wurtzite boron nitride; PET-MAD-S 1.6 (machine-learned potential); formation energy from the elements: -1.34 eV/atom; vs experiment: formation enthalpy = -262 kJ/mol, or -1.36 eV/atom (w-BN (wurtzitic), 298 K, derived from measured w-BN to h-BN transformation enthalpy, differential scanning calorimetry)
zinc germanium nitride (ZnGeN2) (space group P-6m2); PET-OMAD-S (machine-learned potential) (remark: doubtful: it includes the strain energy of another functional's geometry); formation energy from the elements: 0.61 eV/atom
Al2BiSe4 (space group P4/nnc); SevenNet-l3i5 (machine-learned potential); formation energy from the elements: -0.75 eV/atom
HfTa2NbN4 (space group P2/m); PW91; formation energy from the elements: -1.36 eV/atom
Ga5BN4Sb2 (space group P3m1); DFT-r2SCAN; formation energy from the elements: -0.22 eV/atom
alpha-silicon nitride (space group P31c); revPBE (remark: doubtful: it includes the strain energy of another functional's geometry); formation energy from the elements: -0.84 eV/atom; vs experiment: formation enthalpy = -828.9 kJ/mol (α)
W5N6 (space group P63/mcm); WC (remark: doubtful: it includes the strain energy of another functional's geometry); formation energy from the elements: -0.40 eV/atom
TiMoGe (space group P3m1); TPSS; formation energy from the elements: -0.04 eV/atom